Simulation summary

When MoO2(acac)2 adsorbed on Mo(321) precovered with 5.4 Si per nm² (1.67 nm² cell, acac: acetylacetonate) is calculated with rev-vdW-DF2, the net Bader charge on the adsorbate is -1.65 e, the work function change on adsorption is -0.97 eV and the highest harmonic wavenumber of the adsorbate is 3126 cm-1. We ran ωB97X-D3(BJ) on the In(CH<sub>3</sub>)<sub>3</sub> + SiCl(CH<sub>3</sub>)<sub>3</sub> → In(CH<sub>3</sub>)<sub>2</sub>Cl + Si(CH<sub>3</sub>)<sub>4</sub> TS (ligand exchange, gas phase) (singlet PES) and found that its Si-C distance (forming bond) is 2.50 Å and its Si-C Mayer bond order (forming bond) is 0.42. When substitutional copper on the boron site in cubic boron nitride (charge 0, spin 1, about C2v symmetry, nucleus: B with 4 N at 1.54 to 1.57 Å, 2.59 Å from the atom with the most spin, mean of 2 alike) is calculated with DD-PBE0 on HSE06 geometries, the isotropic ¹¹B hyperfine coupling a is -4.32 MHz, the axial ¹¹B hyperfine coupling b (A∥ = a + 2b) is 1.13 MHz, the quadrupole coupling eQVzz/h of ¹¹B is -0.19 MHz and the net spin on the atom (in its Voronoi cell) is 0.001 electrons. We ran LC-ωPBE-D3(BJ)/SMD//B3LYP-D4 on HO<sub>2</sub>⁻ oxidation of the Si-Si bond in SiF<sub>3</sub>-Si(GeH<sub>3</sub>)<sub>3</sub>, a cluster model of SiGe, in water (1 M etchant, +3 explicit H2O, multi-step oxidation) (remark: this method missed its lab check) and found that its Gibbs energy of the reactant complex relative to the separated reactants (25 °C) is 20.8 kJ/mol, its Gibbs energy of the intermediate relative to the separated reactants (adduct, 25 °C) is -49.5 kJ/mol, its Gibbs energy of the second transition state relative to the separated reactants (Si-O forms, Si-Si breaks, O-O breaks and H transfer, 25 °C) is 7.8 kJ/mol and its Gibbs energy of the product complex relative to the separated reactants (25 °C) is -568.1 kJ/mol. When HF(aq) cleavage of Si-O in Si(C<sub>6</sub>H<sub>5</sub>)(OH)<sub>2</sub>-OSiH<sub>3</sub>, a model cluster for a low-k film or a monolayer of silane (explicit solvation by 3 further H2O, 1 mol dm⁻³ etchant, by an associative mechanism) is calculated with LC-ωPBE-D3(BJ)/SMD//B3LYP-D4 (remark: this method missed its lab check), the Gibbs energy of the reactant complex relative to the separated reactants (25 °C) is 9.5 kJ/mol, the Gibbs energy of the first transition state relative to the separated reactants (Si-F forms, 25 °C) is 53.9 kJ/mol, the Gibbs energy of the first intermediate relative to the separated reactants (adduct, 25 °C) is 45.6 kJ/mol, the Gibbs energy of the second intermediate relative to the separated reactants (adduct, 25 °C) is 39.8 kJ/mol, the Gibbs energy of the third transition state relative to the separated reactants (Si-O breaks, 25 °C) is 45.4 kJ/mol and the Gibbs energy of the product complex relative to the separated reactants (25 °C) is 11.9 kJ/mol. We ran r2SCAN on Hf on Al's site next to interstitial N in wurtzite AlN (P63mc) (charge 0, atom: Hf with 6 N at 2.03 to 2.86 Å, part of the defect) and found that its Bader charge of Hf (ground state) is 2.24 e. We ran r2SCAN on r2SCAN+rVV10 geometries on a C atom (bonded to H and C, and to 2 Ru of the surface; one of 2 alike) of intact adsorbed C2H2 on Ru(0001) with a quarter monolayer of atomic oxygen adsorbed at hcp hollows in a (2×2) arrangement (adsorbed at a surface density of 0.99 × 10¹⁴ per cm²) and found that its Bader charge of C (ground state) is -0.27 e, its Bader charge of C (with the core hole, counting its charge) is -1.16 e and its adsorbate's gain of Bader electrons with the core hole (which overstates the charge transfer) is 1.00. We ran RPBE//rev-vdW-DF2 on SiCl<sub>4</sub> on the Si-terminated PtSi(011) surface (axes b < a < c) with a precoverage of 10.1 Pt per nm² (surface cell area 1.58 nm²) (remark: the same calculation in rev-vdW-DF2 missed its lab check on clean surfaces) and found that its adsorption energy (negative if bound) is 0.43 eV. When the reaction SiH3N(CH3)2* → SiH2N(CH3)2* + H* on Ni/Si-terminated NiSi(111) precovered with 8.6 CO per nm² (1.16 nm² cell) is calculated with harmonic transition-state theory on optB88-vdW//rev-vdW-DF2 (remark: the same calculation in rev-vdW-DF2 missed its lab check on clean surfaces' barriers; the barrier may be too high, as the path starts above the reactants' lowest state; the surface itself rearranges; the layer rearranges into a higher form than its reference, and a lower one may exist; may be too fast, as any rise to the separated fragments isn't counted), the log10 of the reaction probability per collision from the gas (300 °C, if the layer doesn't block it) is -8.2. When the recoil ejection of HfCl from the surface of amorphous HfO<sub>2</sub> with 6.7 OH per nm², then with OH replaced by Cl at 5.0 per nm² (kick away from the surface along its normal, on HfCl as a whole, 3 Hf-O and 2 Hf-Cl anchoring bonds, Hf 2.36 Å below the topmost atom, 1.19 nm² cell, 0 K) is calculated with r2SCAN (remark: a learned potential made the glass), the mean Bader charge of the O bonded to it (before the kick) is -1.28 e. When the reaction As-Se + H2 → As-H + H-Se of one molecule with one As-Se bond in amorphous As2Se3 (at one 2.46 Å bond picked as typical, with the attacked As bonded to 3 Se, and the leaving Se to 1 Se and 1 As at an angle of 108° to the bond) is calculated with r2SCAN on r2SCAN+rVV10 geometries (remark: the same calculation in r2SCAN+rVV10 missed its lab check on reaction energies; a learned potential made the glass), the reaction energy (from the free gas and the empty glass, negative if favourable) is 0.43 eV. When an O vacancy with 2 N in place of 2 O beside it near the interface of monoclinic HfO2(001) on amorphous SiO2 (0.2 Å inside the m-HfO<sub>2</sub> layer, measured from interface 1) is calculated with r2SCAN (remark: one site in one model; shallow levels aren't counted; involves a charge at which two N have bonded as N2 or its anion; the defect moves or rebonds away from this site; includes a wider rearrangement of the stack; its depth differs with its charge), the stable charge with the Fermi level at the VBM of monoclinic HfO2 is 6 e and the stable charge with the Fermi level at the CBM of monoclinic HfO2 is -2 e. We ran r2SCAN on substitutional carbon on the arsenic site adjacent to substitutional sulfur on the arsenic site in zinc-blende gallium(III) arsenide (F-43m, no. 216) (charge 0, Cs symmetry, atom: the defect's C, with 4 Ga as neighbours) and found that its single-atom (Einstein) wavenumber (stiffest axis, with all other atoms held) is 566 cm-1, its single-atom (Einstein) wavenumber (middle axis, with all other atoms held) is 550 cm-1 and its single-atom (Einstein) wavenumber (softest axis, with all other atoms held) is 523 cm-1. We ran harmonic transition-state theory on RPBE//rev-vdW-DF2 on the reaction H2O* → OH* + H* on Rh(111) precovered with 2.5 Me-amd per nm² (1.57 nm² cell, Me-amd: N,N'-dimethylacetamidinate) and found that its log10 of the forward rate constant in s⁻¹ (200 °C) is -0.9, its log10 of the forward rate constant in s⁻¹ (300 °C) is 1.1, its log10 of the forward rate constant in s⁻¹ (400 °C) is 2.6 and its log10 of the backward rate constant in s⁻¹ (300 °C, per site at unit coverages) is 5.5. We ran DD-r2SCAN on Zn on Si's site next to interstitial Na in diamond cubic Si (Fd-3m) (net spin 1 μB at charge 0 and 0 μB at charge -1) (remark: such values missed their lab check) and found that its vertical emission energy if radiative (electron capture at charge 0) is 0.67 eV, its vertical photoionization energy (electron release from charge -1) is 0.95 eV, its vertical emission energy if radiative (hole capture at charge -1) is 0.20 eV and its vertical photoionization energy (hole release from charge 0) is 0.47 eV. When Ir on Y's site in YAG (Y3Al5O12) (Ia-3d) is calculated with r2SCAN (remark: the spin is unsure), the local moment on the Ir atom (charge +1, in its PAW sphere) is 0.70 μB and the local moment on the Ir atom (charge -1, in its PAW sphere) is 0.84 μB.